Calculated properties

PBEsol on r²SCAN+rVV10 geometries run on Li in place of Al at the 180° domain wall on (10-10) in wurtzite AlN, the zigzag inversion boundary IDB*, charge -2, one defect per 93 Å² of wall, wall moving held flat (remark: not checked against measurements; the path didn't fully converge; uncorrected for its images' field, which can attract the wall) finished: migration barrier for the domain-wall step through the defect, easier direction = 2.173 eV, activation energy of the single wall step that crosses the defect, taken in the harder direction = 2.607 eV, overall energy barrier for the domain wall to pass the defect, easier direction = 3.140 eV, overall DW propagation barrier across the defect site (harder direction) = 3.202 eV
HSE06 (partly with r²SCAN force constants) + T-matrix and Boltzmann transport run on MgO [Fm-3m], Li on Mg's site, charge -1, no free-carrier scattering (remark: the same calculation in r2SCAN missed its lab check on dopants that give free carriers; the defect's scattering is probably a little low) finished: 300 K lattice thermal conductivity at a defect density of 1E17 cm-3 = 54.9 W/(m K), κph (T = 300 K, n_def = 1 × 10¹⁸ cm⁻³) = 54.8 W/(m K), 300 K lattice thermal conductivity at a defect density of 1E19 cm-3 = 54.3 W/(m K), lattice heat conductivity for 1 × 10²⁰ defects per cubic centimetre at 300 K = 50.2 W/(m K), lattice thermal conductivity at 300 K for a defect concentration of 1 × 10²¹ cm⁻³ = 34.8 W/(m K)